Compound & Space group & System & Theory & Remark & Result \\
\hline
SiI4 adsorbed on Si-terminated NbSi2(10-12) & - & - & r2SCAN+rVV10//rev-vdW-DF2 & the same calculation in rev-vdW-DF2 missed its lab check on binding energies; some starts fell apart, so it may be short-lived & harmonic free energy of adsorption at 10 Pa (200 °C) 0.46 eV; harmonic free energy of adsorption at 10 Pa (300 °C) 0.71 eV; harmonic free energy of adsorption at 10 Pa (400 °C) 0.97 eV \\
bare monoclinic HfO2(-111) & - & ordered monolayer of the amine C6H7N (R-NH2 → RNH2*, R = phenyl), 4.58 molecules per nm², 2 per cell & optB88-vdW on rev-vdW-DF2 geometries & not checked against measurements; protons moved, so the layer isn't quite the equation's product & reaction energy per molecule (from the uncoated surface and the gas, negative if favourable) -1.40 eV \\
clean (0001) facet of Ru & - & tetrakis(dimethylamido)titanium adsorbed on a full inhibitor layer of aniline (bound by aniline → C6H6N* + ½ H2; 1.9 per nm²), less one molecule per cell,, 1.57 nm² cell & rev-vdW-DF2//r2SCAN+rVV10 & not checked against measurements & molecular adsorption energy (negative if bound) -2.10 eV \\
wurtzite GaN with Mg on 33.3% of the cation sites and Ta on 16.7% of the cation sites & - & stress-free, one quasi-random Ga24Mg16Ta8N48 cell & LDA & not checked against measurements & lattice constant a 3.276 Å; lattice constant c 5.143 Å \\
amorphous InGaZnO4 of low density (5.53 g/cm³) & - & 13 O atoms (those within 4 Å of the defect) at an O vacancy (charge 0; the missing O was bonded to 2 In and 1 Zn; nearest metals In at 1.6 Å, In at 1.9 Å, Zn at 3.4 Å, Zn at 3.4 Å and Zn at 3.5 Å) & r²SCAN & not checked against measurements; a learned potential made the glass & mean initial-state O 1s binding-energy shift (relative to the same atoms without the defect) 0.11 eV \\
Pb2ZrTiO6 & R3m & interstitial Si & HSE06 & a lower state may be missing; the host's gap is unsure; this method missed its lab check & transition level above valence band (+4/+2) 3.03 eV; transition level below conduction band (+4/+2) 0.90 eV \\
gas-phase reaction MoF6 + cyclo[NHSiH2NHSiH2] → Mo(cyclo[NSiH2NHSiH2])F5 + HF & - & second reactant: a molecular model of a silazane ring of two Si; surface modeled: silicon nitride & CCSD(T)//ωB97X-D3(BJ) & not checked against measurements; a structure keeps a stray imaginary mode & reaction enthalpy at 298 K -20.0 kJ/mol \\
α-cristobalite SiO2(101) with 2.4 OSiMe3 and 2.4 OH per nm² & - & surface O atom (bonded to H and Si, and to Zr of the adsorbate; 3.4 Å below the adsorbate-free surface's top heavy atom) beside intact adsorbed ZrCl4, coverage 0.61 per nm² & r2SCAN+rVV10 & one of several forms of this termination & bond length O-H 0.97 Å; bond length O-Si 1.68 Å; bond length O-Zr (to the adsorbate) 2.31 Å \\
Ti-site-substituted SrTiO$_3$ in the perovskite structure (1 Ce per 8 f.u.) & - & stress-free, space group R3, pseudocubic axes a ≤ b ≤ c, single domain at 0 K and fixed strain & r2SCAN+rVV10 with PBEsol's Born charges and ε∞ & this method missed its lab check; the cell is polar, so this may be a frozen ferroelectric's response; omits the quantum motion that keeps real SrTiO3 non-polar & mean static permittivity 51.1; static permittivity along a 51.1; static permittivity along b 51.1; static permittivity along c 51.1 \\
intermediate in the aqueous cleavage of the Ga-O bond of Ga(OH)2(H2O)-OSn(OH)3 (a cluster model of an oxide of In, Ga, Zn or Sn, such as IGZO or ITO) by HF with H3O⁺ & - & 3 further explicit waters, etchant at 1 mol/L, its parts already together, a path on which the metal first binds the new group; at this point: with the bond whole and a new group other than water on the metal & B3LYP-D4/C-PCM & - & Ga-O distance (bond to the leaving group) 1.924 Å; Ga-F distance (new bond) 1.813 Å; angle between the new bond and the bond to the leaving group 133 degrees \\
initially unpassivated, dimerized germanium (100) in the buckled p(2×2) structure, after adsorbing 9.4 bromine atoms per nm² & - & reaction HBr(g) → Br(surface) + 1/2 H2(g), 1.28 nm² cell & RPBE//r2SCAN+rVV10 & r2SCAN+rVV10 missed its lab check on metals; a rebuilt layer, which a real surface needn't reach & mean reaction energy (from zero up to this coverage) -0.58 eV \\
diamond cubic Si & Fd-3m & Ga on Si's site next to interstitial Li, charge 0, atom: Si with 3 Si at 2.35 to 2.38 Å, 1 Ga at 2.43 Å and 1 Li at 2.70 Å, 2.4 Å from the defect & PBEsol ΔSCF on r2SCAN geometries & such values missed their lab check; one k-point can split like atoms by about 0.3 eV; the frozen core may make Si's shifts 10 to 20% too large & core-level Si 2p binding-energy shift (relative to the perfect crystal) -0.23 eV \\
CoSi$_2$ & Fm-3m, #225 & fluorite-type structure, in shear on (001) along [100], other stresses relaxed & r²SCAN & past the first instability in r2SCAN & volume change (at 10.5% shear strain) 0.1 %; volume change (at 14% shear strain) -0.1 %; volume change (at 15.8% shear strain) -0.1 %; volume change (at 17.5% shear strain) -0.2 %; volume change (at 21% shear strain) -0.3 %; volume change (at 24.5% shear strain) -0.6 % \\
asymmetric 44.4° grain boundary (1 -11 5)/(-1 -1 1) (Σ21) in fluorite PtAl2 & - & - & PBEsol + Landauer transport & the same calculation in r2SCAN missed its lab check on pure metals' clean boundaries & specific resistance 0.968 fΩ m²; mean electron reflection probability (incident from the (1 -11 5) grain) 46.9 %; mean electron reflection probability (incident from the (-1 -1 1) grain) 47.5 %; Landauer conductance per area 0.4878 ×10¹⁵ S/m² \\
HfO$_2$/SiO$_2$/Si(001) & - & O atom (bonded to 2 Si at 1.62 to 1.69 Å with an angle of 140°; 3.4 Å from the defect's centre; 1.0 Å into the amorphous SiO2 from the Si/SiO2 interface at the channel's upper face) at a Si dangling bond (backed by three Si) (charge -1; 0.2 Å into the Si from the Si/SiO2 interface at the channel's upper face) in a stack & PBEsol ΔSCF on HSE06 geometries & atoms' shifts narrowly missed their lab check; one small model of the interface & core-level O 1s binding-energy shift (relative to the mean line inside the amorphous SiO2 on the channel's upper face without the defect) -1.09 eV; initial-state part of the O 1s shift (relative to the mean line inside the amorphous SiO2 on the channel's upper face without the defect) -0.37 eV; final-state (screening) part of the O 1s shift (relative to the mean line inside the amorphous SiO2 on the channel's upper face without the defect) -0.72 eV \\
GaN & P6$_3$mc, #186 & wurtzite structure, in shear on (10-10) along [0001], other stresses relaxed & r²SCAN & past the first instability in r2SCAN & strain normal to the plane (at 35% shear strain) -4.5 %; strain normal to the plane (at 36.8% shear strain) -5.1 % \\